Simulation summary

compound; system; theory; remark; result
SiO2 (amorphous, surface OH: 4.1 nm⁻²); cell's unreacted O-H bonds (5, held in place) around the step O-H* + SiMe3(OEt) → O-SiMe3* + EtOH, cell area 1.5 nm²; PBEsol Born charges; "not checked against measurements; one small patch, and a learned potential made the glass; rough, from few k-points"; combined infrared band strength of their stretches prior to the step, for polarisation normal to the surface 90 km/mol
aqueous [Cu(C2H3O2)2]⁻; "linear, singlet, ligand bound by 2 carboxyl O; ligand, in any protonation state: acetate"; ωB97M-V/SMD//B3LYP-D4 with no outer waters; -; "Cu partial atomic charge (IAO) 0.67 e; mean intrinsic atomic orbital charge per acetate ligand -0.83 e"
NH2/NH-terminated amorphous Si3N4 (4.3 NH2/nm², 4.3 NH/nm²); "reaction Mo(CO)6 → Mo(CO)5* + CO at a full inhibitor layer of methanesulfonic acid (bound by MeSO3H + NH2* → CH3SO3* + NH3; 3.4 per nm²), less one molecule per cell,, surface cell area 1.16 nm², p = 10 Pa"; transition-state theory on rev-vdW-DF2//r2SCAN+rVV10; "not checked against measurements; its edge-sharing tetrahedra may be unusually reactive; one patch of a glass that a learned potential made; the slab has a lower form; with estimated vibrations"; "Arrhenius activation energy for reaction from the adsorbed state (250 °C) 1.57 eV; lg(k/s⁻¹) for the reaction starting from the adsorbed state, 250 °C -3.1; log10 k_r (reverse reaction, k_r in s⁻¹) at 250 °C 7.6; log10 of the fraction of impinging molecules that react at 250 °C -15.0"
single Cu adatom at an A step (with a square microfacet) of fcc Co(111); -; transition-state theory on RPBE; the same calculation in r2SCAN+rVV10 missed its lab check on barriers; "step-down hop rate per path at 25 °C 13000 s⁻¹; step-down hop rate per path at 100 °C 560000 s⁻¹; step-down hop rate per path at 250 °C 4e+07 s⁻¹; step-down hop rate per path at 400 °C 4.2e+08 s⁻¹"
the aqueous equilibrium [In(H2O)6]³⁺ + C3H4N2 ⇌ [In(C3H4N2)(H2O)5]³⁺ + H2O; ligand, in any protonation state: imidazole; ωB97M-V/C-PCM//B3LYP-D4 with no outer waters; the same calculation in ωB97M-V/SMD missed its lab check; lg K for complex formation at 25 °C 10.8
the reaction SiClN(CH3)2* → N(CH3)2* + SiCl* on Ru/Si-terminated CsCl-type RuSi(110); -; harmonic transition-state theory on r2SCAN+rVV10//rev-vdW-DF2; the same calculation in rev-vdW-DF2 missed its lab check on barriers; "log10 of the forward rate constant in s⁻¹ at 200 °C 1.8; log10 of the forward rate constant in s⁻¹ at 300 °C 3.9; log10 of the forward rate constant in s⁻¹ at 400 °C 5.3; log10 k_b (s⁻¹ per site, unit coverages) at 300 °C 11.2"
C at the asymmetric 22° grain boundary (10 -9 -1 7)/(5 -11 6 7) in hcp Ru; lowest arrangement found, 1.69 solute atoms per nm²; PBEsol + Landauer transport; "the same calculation in r2SCAN missed its lab check on pure metals' clean boundaries; the solute changed the boundary's structure"; "segregation-induced change in GB specific resistance -0.021 fΩ m²; RA 0.647 fΩ m²; R̄ (incident from (10 -9 -1 7) grain) 50.0 %; R̄ (incident from (5 -11 6 7) grain) 51.2 %; Landauer conductance divided by cross-sectional area 0.7814 ×10¹⁵ S/m²"
monoclinic P21/c HfO2 with 3.12% cation-site Ba doping and 1.56% of O sites vacant for charge compensation; Hf31BaO63 SQS supercell, one configuration, matched to the polar phase's (001) plane at -1% biaxial strain, own lowest-energy orientation; DFT (LDA); not checked against measurements; "smallest of the three pseudocubic lattice parameters 4.929 Å; middle pseudocubic lattice parameter 5.150 Å; longest pseudocubic lattice parameter 5.255 Å"